DFT results

At the RPBE level, H diffusion along the coincidence interface of Rh(111) with Ti-terminated TiN(111) (matched at 16:13 surface cells, rotated by 13.9°, TiN strained by -0.4% and -0.4%) (remark: the same calculation in r2SCAN missed its lab check; an idealized interface) shows an interstitial H migration energy along [1̄01] of 0.47 eV and an interstitial H migration energy along [12̄1] of 0.47 eV.
According to r2SCAN meta-GGA, diffusion of hydrogen in bulk rhodium (remark: this method missed its lab check) has a migration barrier of the interstitial H of 0.38 eV.